First-principles data

* Ca₂Au₆Si₃ (P6̄2m): r²SCAN real dielectric function ε_1(633 nm) -7.3, absorptive part ε_2 of the complex permittivity for 633 nm light 20
* HfTeSe₄ (C2/m): r2SCAN+rVV10 calculated band gap 0.77 eV
* Pa₃P₄ (I4̄3d): r²SCAN unscreened plasma frequency 2.29 eV, Fermi-surface rms average of v_F 1.67 ×10⁵ m/s, ρλ 18.1 ×10⁻¹⁶ Ω m²
* Li₁₄Tc₂N₉ (P3̄): r²SCAN magnetic moment per atom 0.04 μB/atom
* WCrRuPt (Pmmm): r²SCAN V/N 14.2 A^3/atom
* Cu₄Zn₂Ga₃ (C2/m): r²SCAN ⟨V_Bader⟩(Cu) 13.8 Å^3, ⟨V_Bader⟩(Zn) 13.4 Å^3, ⟨V_Bader⟩(Ga) 15.5 Å^3
* SrMgV(PO₄)₂ (P1̄): r2SCAN+U electron band mass 0.51 m_e
* PdPt₉Al₂ (P4/mmm): r²SCAN interband contribution to ε_2 at 0.5 eV 120, interband contribution to ε_2 at 0.75 eV 79, interband contribution to ε_2 at 1 eV 47, interband contribution to ε_2 at 1.25 eV 39, interband contribution to ε_2 at 1.5 eV 33, interband contribution to ε_2 at 2 eV 26
* Dy2Fe17C3 (R-3m): r²SCAN unscreened plasma frequency 2.15 eV, Fermi-surface rms average of v_F 2.03 ×10⁵ m/s, ρλ 24.4 ×10⁻¹⁶ Ω m², lowest plasma frequency ω_p 2.06 eV, max. plasma freq. 2.34 eV, figure of merit ρλ along the optimal transport axis 22.1 ×10⁻¹⁶ Ω m²
* Sc₃SbTe₂ (Immm): r2SCAN+rVV10 L* 61, a* value 1, b* -5, CIE 1976 a,b chroma 5
* CeInSe₂ (R3̄m): r2SCAN+rVV10 V/N 30.5 A^3/atom
* Sr₂ScPd₃Sn₄ (P4̄m2): r²SCAN elastic stiffness C11 96.4 GPa, elastic stiffness C12 46.2 GPa, elastic stiffness C13 66.0 GPa, elastic stiffness C33 102 GPa, elastic stiffness C44 23.7 GPa, elastic stiffness C66 24.2 GPa